Formula & Symmetry & Case & Functional & Remark & Result \\
\hline
heavily doped SiGe (F-43m) with 1.56% substitution of Si by Bi ([Bi] = 3.7×10²⁰ cm⁻³) & - & long-range-ordered alloy, regularly spaced neutral dopants, constrained to the pristine r2SCAN cell, no SO coupling & TASK on r²SCAN geometries & not checked against measurements & number of free electrons per dopant atom 1 \\
a-InGaZnO (In:Ga:Zn = 2:1:3) & - & O atom (bonded to 1 In, 1 Ga and 1 Zn; to 2 In, 1 Ga and 1 Zn without the defect; 2.63 Å from the defect) at an O vacancy holding one H (charge -1; as H on metal; the missing O was bonded to 2 In, 1 Ga and 1 Zn; nearest metals In at 2.1 Å, Zn at 2.1 Å, Ga at 2.1 Å, In at 2.2 Å and Zn at 3.3 Å) & HSE06 on r²SCAN geometries & such values missed their lab check; a learned potential made the glass; metals trap two of the electrons, and in HSE06 such forms are almost never as stable as charge +1; includes a lasting rearrangement of the glass; the sign means little, as η is near 1 & ¹⁷O quadrupolar coupling constant C_Q 3.02 MHz \\
NH$_3$* → NH$_2$* + H* on Mo(110) precovered with 1.1 C$_6$H$_6$/nm² & - & supercell area of 1.75 nm² & optB88-vdW//rev-vdW-DF2 & the same calculation in rev-vdW-DF2 missed its lab check on clean surfaces' barriers; the clean surface's cell may differ in width & ΔΔE_TS (covered − clean, each vs. gas phase) 0.10 eV \\
defect complex V_O + 2 H near the heterointerface of an amorphous Al$_2$O$_3$ film on amorphous InGaZnO$_4$ & - & distance from interface 1 into the amorphous InGaZnO$_4$: 2.4 Å & HISS & one site in one model; the glass itself may hold the carrier; the passivant doesn't stay bonded at the defect; a nearby site is lower; a lower state of another sort isn't counted; includes a wider rearrangement of the stack; the same calculation in HSE06 missed its lab check & (+4/+2) charge transition level above the VBM of amorphous InGaZnO$_4$ 2.90 eV \\
neutral Tc atom interacting with a neutral Rh atom in vacuum & - & lowest electronic state found, positive when Rh carries the partial positive charge & scalar-relativistic r²SCAN & - & dipole moment μ at an interatomic distance of 1.3 Å -0.60 D; dipole moment μ at an interatomic distance of 1.4 Å -1.12 D; dipole moment μ at an interatomic distance of 1.5 Å -1.08 D; dipole moment μ at an interatomic distance of 1.6 Å -1.04 D; dipole moment μ at an interatomic distance of 1.8 Å -0.15 D; dipole moment μ at an interatomic distance of 2 Å -0.20 D \\
diffusion of the interstitial H along the Σ13 (510)[001] symmetric tilt grain boundary in diamond-cubic Si & - & Q = +1 & r2SCAN meta-GGA & not checked against measurements; no finite-size charge correction & energy barrier to migration along [001] 0.90 eV; energy barrier to migration along [1$\bar{5}$0] 0.92 eV; migration barrier along the easiest direction, referenced to bulk 0.42 eV \\
the transition state in the aqueous cleavage of the In-O bond of In(OH)2(H2O)-OSn(OH)3 (a cluster model of an oxide of In, Ga, Zn or Sn, such as IGZO or ITO) by OH⁻ & - & 3 further explicit waters, etchant at 1 mol/L, hydrolysis; at this point: In-O breaks & ωB97M-V/SMD//B3LYP-D4 & - & Wiberg bond index of the In–O bond to the leaving group 0.06; IAO charge on the central In atom 1.59 e; q$_{IAO}$(leaving O) -0.92 e \\
dissociative electron attachment to gas-phase AsS yielding S⁻ and As & - & - & CCSD(T)//ωB97X-D3(BJ) & not checked against measurements & minimum energy thermochemically required for the reaction at 0 K 1.80 eV \\
alpha-quartz SiO$_2$ & - & point defect $\mathrm{Y_{Si}}$, charge 0, spin 1/2, about C1 symmetry, nucleus: O with 2 Si at 1.60 to 1.61 Å, 2.6 Å from the atom with the most spin & HSE06 hybrid DFT & - & smallest-magnitude principal value of the ¹⁷O hyperfine tensor 6.50 MHz; intermediate-magnitude principal value of the ¹⁷O hyperfine tensor 6.54 MHz; largest-magnitude principal value of the ¹⁷O hyperfine tensor -19.9 MHz; core-polarization contribution to the ¹⁷O isotropic hyperfine coupling constant 7.09 MHz \\
N_S in free-standing monolayer 2H-WS$_2$ under 4% biaxial tensile strain & - & - & dielectric-dependent range-separated hybrid r²SCAN & - & most stable charge state for E$_F$ at midgap 0.00 e; maximum stable charge state 1 e; q$_{min}$ (stable charge states) -1 e \\
rutile TiO$_2$ supercell (8 formula units) with 1 Al and 1 Sb substituting for Ti atoms & - & stress-free Imm2 phase, lowest-energy configuration sampled, parent rutile axes ordered a ≤ b & DFT-LDA & the same calculation in r2SCAN+rVV10 missed its lab check; functionals disagree on whether it's polar; undoped rutile TiO2 comes out much too soft & frequency of the soft mode polarized along a 47 cm⁻¹; frequency of the soft mode polarized along b 47 cm⁻¹; frequency of the c-polarised soft phonon 121 cm⁻¹; proportion of the ionic dielectric response along a arising from the soft phonon 0.22; soft-mode dielectric strength normalised to the sum over all polar phonons (E ∥ b) 0.22; fraction of the c-axis ionic permittivity due to the soft mode 0.64 \\
non-polar orthorhombic (Pbcn) HfO2 with Ce on 12.5% of the cation sites, with the dopants clustered on neighbouring sites & - & fully relaxed Hf$_{28}$Ce$_4$O$_{64}$ supercell & DFT (PBEsol) & not checked against measurements & ΔE relative to the polar Pca2_1 phase 61.0 meV per formula unit \\
bare (111)-oriented aluminum surface & - & O atom (bonded to C, and to Al of the surface) of intact adsorbed acetic acid, coverage = 0.91/nm2 & RPBE ΔSCF on r²SCAN+rVV10 geometries & not checked against measurements & O 1s binding energy shift relative to O bonded to C in gas-phase AcOH (work function of the adsorbate-free surface added) -3.07 eV \\
o-HfO$_2$ & Pca2$_1$, orthorhombic & point defect $\mathrm{O_{i}}$, charge +1, spin 1/2, about C1 symmetry, nucleus: Hf with 7 O at 2.03 to 2.25 Å, 4.56 Å from the atom with the most spin & HSE06 hybrid DFT & this charge is never the stable one; the electron may be partly the host's own & atomic spin population (Voronoi partitioning) 0.002 electrons; d-orbital spin population in the atom's PAW sphere 0.001 electrons \\
reaction CN* → C* + N* on Si-terminated ZrSi2(021) (axes c < a < b) & - & - & RPBE//rev-vdW-DF2 & - & forward barrier E$_a$,fwd, referenced to the adsorbed reactant 1.77 eV \\
amorphous SiBCN with 8% H (modelled as Si28B24N54C8H10) & - & one Kr atom, at one cell's bottleneck, in a ring of 4 Si, 3 B and 7 N atoms, centred 1.6 Å from the nearest atom of the undisturbed glass, closest contact Kr to B 2.17 Å & rev-vdW-DF2 on r²SCAN+rVV10 geometries & not checked against measurements; the glass is a bond-switching model & permeation barrier (highest point on the lowest-barrier path through the glass, relative to the free gas) 5.46 eV; migration energy E$_m$ (deepest site to the peak of the lowest-barrier path across the glass) 5.42 eV \\
Nd-doped wurtzite AlN with Nd on 25% of cation sites & - & single-domain, fully relaxed Al$_{36}$Nd$_{12}$N$_{48}$ supercell, one special quasi-random structure & r2SCAN meta-GGA & not checked against measurements & elastic modulus C11 262 GPa; elastic modulus C12 119 GPa; elastic modulus C13 104 GPa; elastic modulus C33 274 GPa; elastic modulus C44 73 GPa \\
wurtzite Al$_{0.67}$Sc$_{0.33}$N co-doped with Mg on 2.08% of cation sites and O on 2.08% of anion sites & - & unstressed, one Al$_{31}$Sc$_{16}$MgN$_{47}$O SQS, uniform polarity inversion across the flat-layer hexagonal state & HSE06 on r²SCAN+rVV10 geometries & not checked against measurements & ΔE$_{sw}$ (switching barrier) 76.9 meV per formula unit \\
H diffusion in bulk hcp Ru & - & - & r2SCAN meta-GGA & this method missed its lab check & Q (formation + migration) 0.52 eV \\
wurtzite CdS & P63mc & Ru on Cd's site & HSE06 hybrid DFT & - & ZPL energy for electron capture by the +2 charge state 1.53 eV; Franck–Condon relaxation energy on electron trapping by the +2 charge state 0.46 eV; mean phonon energy ħω for electron capture at q = +2 32 meV; S (Huang–Rhys, lower bound) for e⁻ capture at q = +2 14.3; classical barrier for nonradiative electron capture in the +2 charge state 0.62 eV; emission maximum assuming radiative electron capture by a center of charge +2 1.07 eV \\
oxygen interstitial close to the amorphous SiO$_2$/amorphous InGaZnO$_4$ interface & - & 1.7 Å into the amorphous InGaZnO4 from interface 2, bonded to 1 O at charge +2, bonded to 1 Ga + 1 In + 1 Zn at charge -2 & HSE06 hybrid DFT & one site in one model & net spin moment of the cell at charge -2 0.00 Bohr magnetons; shortest interatomic distance from the O atom to a bonded neighbour, Zn, charge state -2 1.883 Å; q$_{IAO}$(O), charge state -2 -1.02 e \\
CH$_3$CH$_2$CH$_2$CH* → CH$_3$CH$_2$CH$_2$C* + H* on Co/Si-terminated CoSi(100) & - & - & harmonic transition-state theory on rev-vdW-DF2 & this method missed its lab check on barriers & log10(k$_1$/s⁻¹), forward step, T = 200 °C 7.2; log10(k$_1$/s⁻¹), forward step, T = 300 °C 8.2; log10(k$_1$/s⁻¹), forward step, T = 400 °C 9.0; log10(k$_{rev}$/s⁻¹) at 300 °C, per site at unit coverages 9.6 \\
gaseous TeFCl & - & - & PBE0-D3(BJ) & - & R(Te-F), central atom-ligand 1.899 Å; R(Te-Cl), central atom-ligand 2.306 Å; intrinsic atomic orbital charge on the central Te 0.84 e; Bader charge of the central Te atom 1.11 e \\
clean (10$\bar{1}$0) surface of InN & - & reaction Mg (adatom) + In (top layer) → Mg (top layer) + In (adatom) (an adatom's exchange into the top layer), 1.61 nm² supercell & r²SCAN+rVV10 & - & zero-point vibrational energy correction to the barrier height -0.03 eV; zero-point vibrational energy (ZPVE) correction to the reaction energy 0.02 eV \\
amorphous InGaZnO4 (cooled at 270 K/ps) & - & O atom (bonded to 2 In, 1 Ga and 1 Zn; 3.35 Å from the defect) at an O vacancy holding one H (charge +1; as H on metal; the missing O was bonded to 2 In, 1 Ga and 1 Zn; nearest metals Ga at 1.8 Å, In at 2.2 Å, In at 2.3 Å, Zn at 2.4 Å and In at 3.6 Å) & HSE06 on r²SCAN geometries & such values missed their lab check; a learned potential made the glass & ¹⁷O quadrupolar coupling constant C_Q 0.90 MHz \\
bare AlN(10$\bar{1}$0) surface & - & surface Al atom (bonded to 3 N, and to Cl of the adsorbate; level with the adsorbate-free surface's top heavy atom; Al-N 1.85 to 1.91 Å, Al-adsorbate Cl 2.34 Å; one of 2 alike) beside reacted AlCl3 (split into AlCl2 (on Al and N) and Cl (on Al)), coverage = 1.08/nm2 & r²SCAN on r²SCAN+rVV10 geometries & other products may be lower & ground-state q$_{Bader}$(Al) 2.40 e; atoms-in-molecules (AIM) charge on Al with the core vacancy present and its charge counted 2.57 e; spread of initial-state Al 2p3/2 binding-energy shifts over like sites (maximum minus minimum) 0.17 eV \\
gas-phase reaction SiH3(nPr) → SiH3 + nPr & - & - & a collision-limit estimate on CCSD(T)//PBE0-D3(BJ) & not checked against measurements & upper bound on log10(k∞/s⁻¹) at 200 °C -19.8; upper bound on log10(k∞/s⁻¹) at 300 °C -13.0; upper bound on log10(k∞/s⁻¹) at 400 °C -8.3 \\
wurtzite AlN with Gd on 4.17% of the cation sites & - & stress-free, one quasi-random Al46Gd2N48 cell, lowest unconstrained path found for polarization reversal in 48 formula units & r²SCAN+rVV10 & not checked against measurements & ΔE$_{sw}$ (switching barrier) 83.1 meV per formula unit \\
Ce-alloyed polar Pca2₁ HfO$_2$ with Ce on 6.25% of cation sites & - & (111) film with ε$_{xx}$ = ε$_{yy}$ = +2% in the film plane, one quasirandom Hf$_{30}$Ce$_2$O$_{64}$ supercell, monodomain, index 1 for the long axis, index 3 for the polarization direction relative to fluorite & r²SCAN+rVV10 & not checked against measurements & elastic modulus C44 88 GPa; elastic modulus C55 73 GPa; elastic modulus C66 115 GPa \\
gas-phase dissociative electron attachment e⁻ + Si(nPr)Cl2 → SiCl2 + nPr⁻ & - & - & r²SCAN-D4//ωB97X-D3(BJ) & not checked against measurements & minimum energy thermochemically required for the reaction at 0 K 2.20 eV \\
bare rutile SnO2(110) & - & - & r²SCAN+rVV10 & a thin slab's edges, which may be those of its other face & E$_{VBM}$ vs. vacuum level -7.83 eV; energy of the bottom of the conduction band, with the vacuum level as zero -6.40 eV \\
Ta(CH$_3$O)$_4$* → Ta(CH$_3$O)$_3$* + CH$_3$O* on Al-terminated Al$_3$Ta(110) & - & - & optB88-vdW//rev-vdW-DF2 & the same calculation in rev-vdW-DF2 missed its lab check & forward barrier E$_a$,fwd, referenced to the adsorbed reactant 1.04 eV \\